Simulation summary

gas-phase reaction [Sc(OEt)3]2 → 2 Sc(OEt)3 | ωB97M(2)//PBE0-D3(BJ) (remark: not checked against measurements) | Δ_dissH(298 K): 277.6 kJ mol⁻¹
unsupported 8-cation-layer Hf0.5Zr0.5O2 (101) slab cleaved from the tetragonal P42/nmc phase, Miller indices referred to a 3.6 × 3.6 × 5.2 Å cell, alternating Hf and Zr planes, 4 O each replaced by 2 F per surface per 45 Å² cell | r2SCAN on r2SCAN+rVV10 geometries (remark: not checked against measurements) | bulk energy of the parent phase with respect to monoclinic P21/c bulk: 114.1 meV per cation
O vacancy that has trapped two H in amorphous In–Ga–Zn oxide of composition In:Ga:Zn = 1:1:4, electron chemical potential at the CBM, 6 sampled sites that can bind excess electrons | DD-PBE0 (remark: a learned potential made the glass; not checked against measurements) | sites stable in the 0 charge state, as a share of all sites: 50 % | sites stable in the +2 charge state, as a share of all sites: 50 %
reaction RuCl* → Ru* + Cl* on Al-terminated RuAl(100) precovered with 5.6 CH3 per nm², surface cell area 1.07 nm² | harmonic transition-state theory on rev-vdW-DF2 (remark: this method missed its lab check on clean surfaces' barriers) | log10 of the forward rate constant in s⁻¹ at 200 °C: 11.9 | log10 of the forward rate constant in s⁻¹ at 300 °C: 12.0 | log10 of the forward rate constant in s⁻¹ at 400 °C: 12.1 | base-10 logarithm of the per-site reverse rate constant in s⁻¹ at 300 °C and unit coverages: 10.0
α-Al2O3 (space group R-3c), Ge migration by the interstitial mechanism, path: the lowest for long-range travel within one plane, charge 0 | PBEsol (remark: not checked against measurements) | lowest eigenvalue of the saddle-point elastic dipole tensor relative to the orientation-averaged ground state (positive for lattice expansion): -6.7 eV | middle principal value of the elastic dipole difference between the transition state and the orientational average of the ground state, positive for expansion: 8.7 eV | ΔP_max, largest principal elastic dipole of the transition state after subtracting the orientation-averaged ground-state dipole (positive for dilatation of the crystal): 24.2 eV
Rh(CH2CHCH2) on the (111) surface of rhodium | RPBE//rev-vdW-DF2 (remark: the same calculation in rev-vdW-DF2 missed its lab check) | ΔEf (vs. Rh(s), CH4(g), H2(g)): 3.74 eV
Sn-O bond-breaking step in the wet etch of Sn(OH)3-OSi(OH)3 (cluster model of Sn silicate) by aqueous H2O2 (O-O bond retained), extra explicit waters: 3, etchant: 1 M, path: new group binds to the metal first | ωB97M-V/SMD//B3LYP-D4 (remark: this method missed its lab check; the metal has fewer neighbors than in many solids, so may react far more easily than its film; the metal may hold too few waters; ωB97M-V's barriers on metals are below measured ones; forms with a further bridge, which can be much lower, were left out) | in vacuo electronic energy contribution to the free energy of activation at 25 °C: 43.4 kJ mol⁻¹ | ΔΔG‡_solv (continuum model, 25 °C): 6.0 kJ mol⁻¹ | zero-point vibrational energy (ZPVE) contribution to the Gibbs energy of activation at 25 °C: -0.4 kJ mol⁻¹ | thermal enthalpy contribution to the Gibbs free energy of activation at 25 °C: -3.1 kJ mol⁻¹ | −TΔS‡ at 25 °C: 6.7 kJ mol⁻¹
gas-phase reaction [InMe2Br]2 → 2 InMe2Br | a collision-limit estimate on r2SCAN-D4//PBE0-D3(BJ) (remark: not checked against measurements) | common logarithm of an upper bound on the high-pressure-limit rate constant in s⁻¹ at 200 °C: 5.1 | common logarithm of an upper bound on the high-pressure-limit rate constant in s⁻¹ at 300 °C: 7.6 | common logarithm of an upper bound on the high-pressure-limit rate constant in s⁻¹ at 400 °C: 9.4